Mn5C3 [I4/mcm] / GGA-PBEsol / lowest zone-center optical phonon frequency (negative if imaginary): 159.7 cm⁻¹
cesium tetrabromomanganate [I4/mmm, #139] / HISS (remark: not the ground state) / lowest zone-center optical phonon frequency (negative if imaginary): 39.80 cm⁻¹
NiRu7 [Fm-3m, #225] / GFN1-xTB (tight binding) / lowest zone-center optical phonon frequency (negative if imaginary): 51.70 cm⁻¹
Pt5CoAl4 [P4/mmm, #123] / PET-OMat-S (machine-learned potential) / lowest zone-center optical phonon frequency (negative if imaginary): 37.60 cm⁻¹
Sc2SnSb [Cmcm, #63] / GGA-PBEsol / lowest zone-center optical phonon frequency (negative if imaginary): 37.24 cm⁻¹
HgCd2S2Te [P3m1, #156] / Stillinger-Weber (force field) / lowest zone-center optical phonon frequency (negative if imaginary): 27.55 cm⁻¹
C3H5N3O8 [Cmc21, #36], at 2 GPa / MACE-MPA-0+D3(BJ) (machine-learned potential) (remark: doubtful: it relaxed to a cell whose proportions differ from the given one's by over 8%) / lowest zone-center optical phonon frequency (negative if imaginary): -58.02 cm⁻¹
Pt3Au5 [Cmmm] / PET-MAD-S 1.6 (machine-learned potential) (remark: doubtful: it relaxed to a cell whose proportions differ from the given one's by over 8%) / lowest zone-center optical phonon frequency (negative if imaginary): 58.24 cm⁻¹
C19H15NO6S4 [P-1, #2] / rVV10 / lowest zone-center optical phonon frequency (negative if imaginary): 36.66 cm⁻¹
ZnMoO3 [R-3] / GGA-PBEsol / lowest zone-center optical phonon frequency (negative if imaginary): -291.4 cm⁻¹
Ge7Si [P-4m2] / GGA-PBEsol / lowest zone-center optical phonon frequency (negative if imaginary): 66.69 cm⁻¹
NaGaAsH [P63mc, #186] / MACE-MPA-0 (machine-learned potential) / lowest zone-center optical phonon frequency (negative if imaginary): 44.08 cm⁻¹
Sc2TaFe2 [Cmmm] / GGA-PBEsol / lowest zone-center optical phonon frequency (negative if imaginary): 59.91 cm⁻¹
CoNi5 [Cmmm, #65] / PET-OMat-S (machine-learned potential) / lowest zone-center optical phonon frequency (negative if imaginary): 183.4 cm⁻¹
Ca3Al2In4 [C2/m, #12] / PET-OMAD-S (machine-learned potential) / lowest zone-center optical phonon frequency (negative if imaginary): 45.35 cm⁻¹
Rh5Al3 [Cmmm, #65] / PET-MAD-S 1.6 (machine-learned potential) / lowest zone-center optical phonon frequency (negative if imaginary): 28.03 cm⁻¹
CdFe2O4 [Imma] / GGA-PBEsol / lowest zone-center optical phonon frequency (negative if imaginary): -62.80 cm⁻¹
C4H12Br4CuN2 [C2/c], at 3 GPa / rVV10 / lowest zone-center optical phonon frequency (negative if imaginary): 35.91 cm⁻¹
NbW6Al [R-3m, #166] / GGA-PBEsol / lowest zone-center optical phonon frequency (negative if imaginary): 106.9 cm⁻¹
SrMgAg5 [I-4m2, #119] / GGA-PBEsol / lowest zone-center optical phonon frequency (negative if imaginary): 66.69 cm⁻¹
HfMn2Cu [P4/mmm, #123] / GGA-PBEsol / lowest zone-center optical phonon frequency (negative if imaginary): 130.8 cm⁻¹
VRu3 [Pm-3m] / MACE-MPA-0 (machine-learned potential) / lowest zone-center optical phonon frequency (negative if imaginary): 93.41 cm⁻¹
W3CrB4 [Imm2, #44] / MACE-MPA-0 (machine-learned potential) / lowest zone-center optical phonon frequency (negative if imaginary): 116.8 cm⁻¹
CaLaCuAsP [Cm, #8] / PET-OMAD-S (machine-learned potential) / lowest zone-center optical phonon frequency (negative if imaginary): 55.69 cm⁻¹